DFT results

Calculations on tetragonal YCo2Ga2 (I4/mmm, no. 139) with r2SCAN yield an electronic density of states near the Fermi level (within about 0.2 eV) of 0.494 states/eV per atom.